Calculated properties

aqueous cleavage of the Si-Si bond of Si(OH)F-Si on an edge of a ten-atom cage cut from silicon and capped with H, as on a (100) face (a cluster model of silicon) by acid hydrolysis with H3O⁺, associative attack at 1 molar etchant, with 3 more water molecules included explicitly / ωB97M-V/C-PCM//B3LYP-D4 (remark: this method missed its lab check; in ωB97M-V/SMD it lies below a neighboring minimum, so is no barrier from that side; probably too high, as the hydronium must stay beside the bond) / Gibbs energy ΔG of transition state 2 (transfer of hydrogen) relative to the infinitely separated reactants at 25 °C: 107.0 kJ/mol / ΔG‡ of TS4 measured from the separated reactants at 25 °C (step with 2 H transfers): 131.9 kJ/mol
H adatom on the Ru(0001) surface with an initial H areal density of 11.8 nm⁻², simulation cell of 1.02 nm² in the surface plane / r2SCAN+rVV10//rev-vdW-DF2 (remark: the same calculation in rev-vdW-DF2 missed its lab check on clean surfaces) / formation energy w.r.t. H$_{2}$ gas: -0.62 eV / change in adsorption energy relative to the clean surface (positive = weaker binding): 0.11 eV
AlAs (aluminum arsenide), Be–Si defect pair (Be$_\text{Al}$–Si$_\text{Al}$), charge 0, Cs symmetry, local vibrational mode: the highest of 3 / r²SCAN / harmonic wavenumber: 473 cm-1 / harmonic wavenumber for a supercell of 64 lattice sites with single-k-point sampling: 486 cm-1
fluorinated monoclinic HfO2(-111), with 18.3 F per nm², surface Hf atom (bonded to 4 F and 4 O; 2.2 Å below the adsorbate-free surface's top heavy atom; one of 2 alike) beside reacted SF4 (split into F3S (with no bond to the surface) and F (on Hf)), coverage 0.76 per nm² / r2SCAN+rVV10 (remark: the surface is metastable, as it has a lower form; other products may be lower) / smallest bond length d(Hf–F): 1.91 Å / longest Hf–F bond: 2.25 Å / smallest bond length d(Hf–O): 2.08 Å / longest Hf–O bond: 2.30 Å